Calculated properties

crystal & space group & case & theory & remark & result & experiment \\
\hline
hexagonal MgB$_2$ & - & - & vdW-DF3-opt1 & - & DOS within ~0.4 eV of E$_F$ 0.234 states/eV per atom & - \\
tetragonal Zn$_4$SnGeO$_8$ & I$\bar{4}$m2 & Al dopant on a Zn site (AlZn), substitution level 1/8 & PBEsol & - & a-axis lattice constant 6.015 Å; lattice parameter c 8.489 Å; average distance from the impurity site to the 6 nearest atoms 1.947 Å; relative change in mean atomic volume -0.211 % & - \\
tetragonal Zr$_2$Ni$_2$Sb(101) surface & P4/mbm & thickness t = 9.6 Å & r²SCAN & - & computed energy gap 0.00 eV & - \\
Ir3PtAl4 & P4/mmm & neutral Pt vacancy, 32-atom cell & BEEF-vdW & - & DOS within ~0.4 eV of E$_F$ 0.233 states/eV per atom & - \\
orthorhombic V$_3$AsN & Cmcm & - & r²SCAN & - & a-axis lattice constant 3.137 Å; b-axis lattice constant 10.02 Å; lattice parameter c 7.527 Å & - \\
orthorhombic La$_2$OS$_2$ & Ibam & As dopant on an O site (AsO), substitution level 1/6 & MACE-MPA-0 (machine-learned potential) & - & energy of substitution 7.50 eV & - \\
hexagonal CaPd$_6$As$_4$ & P$\bar{6}$m2 & P dopant on an As site (PAs) (9-fold site), substitution level 1/12 & PBEsol & - & energy of substitution -0.33 eV & - \\
SnS & P4/nmm & (001) surface, 5.7 Å film & r²SCAN & - & E$_{vac}$ − E$_{CBM}$ 2.95 eV & SnS (Pnma): electron affinity = 3.65 eV (single crystal, 300 K, XPS and IPES) \\
In3PSb2 & Cm & (010) surface, 13.4 Å film & WC & - & computed energy gap 0.56 eV & - \\
triclinic TiAlBr$_2$Cl$_4$ & P$\bar{1}$ & - & HSE06 & - & maximum site-projected spin moment 0.885 μB & - \\
SrLa$_2$Cu$_6$ & - & slab model of the (10$\bar{1}$0) surface, ~13 Å slab cut parallel to {11-20} of the hexagonal parent structure, with Ag occupying the outermost Cu sites & HISS & - & DOS within ~0.2 eV of E$_F$ 0.592 states/eV per atom & - \\
Sr4GaSi3 & Pmm2 & Al substituting for Ga, 1 in 4 & r²SCAN & doubtful: the average over energy may be far from the value at the Fermi level itself, and can even change the other way & DOS within ~0.4 eV of E$_F$ 0.328 states/eV per atom & - \\
monoclinic Sr$_2$Sn$_3$O$_8$ & C2/m & - & HSE06+BSE & - & R at 589 nm 10.37 %; n(589 nm) 1.950 & - \\
Ba5Ag & P4/mmm & (110) surface, 11.7 Å film & PET-MAD-S 1.6 (machine-learned potential) & - & surface energy σ 0.32 J m-2 & - \\
orthorhombic W$_3$CrB$_4$(100) surface & Imm2 & thickness t = 7.7 Å & PBEsol & - & DOS within ~0.2 eV of E$_F$ 0.671 states/eV per atom & - \\
tetragonal B$_2$PAs(110) surface & I$\bar{4}$2d & thickness t = 8.2 Å & PBEsol & - & valence band maximum below the vacuum level 5.47 eV & - \\
C15 NbCr$_2$ & Fd$\bar{3}$m & Na dopant on a Cr site (NaCr), substitution level 1/16 & vdW-DF-cx & doubtful: it includes the strain energy of another functional's geometry & energy of substitution 4.60 eV & - \\
orthorhombic WMo$_2$Ge$_6$(010) surface & Immm & thickness t = 12.3 Å & r2SCAN+SOC & - & workfunction 4.52 eV & - \\
trigonal Co$_2$Ni$_7$(11$\bar{2}$0) surface & P$\bar{3}$1m & thickness t = 4.2 Å & PBEsol & - & total magnetic moment per atom 0.95 Bohr magnetons per atom & - \\
tetragonal Ni$_9$InSn$_2$ & P4/mmm & neutral Ni monovacancy (VNi) (site 3 of 4), 48-atom simulation cell, with respect to the elemental phases & SOGGA & doubtful: it includes the strain energy of another functional's geometry & defect formation enthalpy ΔH$_f$ 1.32 eV & - \\
triclinic Pt$_3$Cu$_4$Pb & P$\bar{1}$ & - & r²SCAN & - & DOS within ~0.4 eV of E$_F$ 0.325 states/eV per atom & - \\
monoclinic Cr$_2$Si$_2$O$_7$ & C2/m & Ni dopant on a Cr site (NiCr), substitution level 1/6 & r²SCAN & not the ground state & net spin magnetic moment per cell 16 μB; maximum site-projected spin moment 2.501 μB & - \\
rock-salt NbC & Fm$\bar{3}$m & Sc dopant on a Nb site (ScNb), substitution level 1/16 & r²SCAN & doubtful & energy of substitution -0.70 eV & - \\
monoclinic HgZn$_2$Te$_3$ & Cc & - & r2SCAN+SOC & - & conduction-band effective mass 0.06 m0 & - \\